DFT results

Task: estimate the r2SCAN+D3(BJ) result for rhombohedral MgCdZn5O7 (R3m).
Answer: electron effective mass 0.22 electron masses

Task: estimate the GGA-PBEsol result for SbAsO4 (I41/a).
Answer: electron effective mass 0.57 electron masses

Q: What does r²SCAN give for SnPb3Te4 (Pm-3m) (remark: doubtful: the gap is so narrow that the bands may be inverted)?
A: The electron effective mass is 0.10 electron masses.

Task: estimate the WC result for MgAg2SiSe4 (I-4).
Answer: electron effective mass 0.13 electron masses

Task: estimate the HSE result for tetragonal Mg2KGaS4 (I-42m).
Answer: electron effective mass 0.27 electron masses

Task: estimate the LDA result for tetragonal RbCsZnO2 (I4mm).
Answer: electron effective mass 0.49 electron masses

Q: What does optB88-vdW give for monoclinic SrCa2TeSe2 (Cm) (remark: doubtful)?
A: The electron effective mass is 0.38 electron masses.

Q: What does LDA give for Hg6SeS5 (P1)?
A: The electron effective mass is 0.83 electron masses.

Q: What does r2SCAN+D3(BJ)-ATM give for Y2SiMoO8 (I-4)?
A: The electron effective mass is 2.67 electron masses.

Q: What does GGA-PBEsol give for trigonal NaCu3SSe (P3m1)?
A: The electron effective mass is 0.25 electron masses.

Task: estimate the LDA result for monoclinic RbLiCd3O4 (Cm).
Answer: electron effective mass 0.20 electron masses

Task: estimate the r²SCAN result for Sr6SnS8 (Fm-3m).
Answer: electron effective mass 0.39 electron masses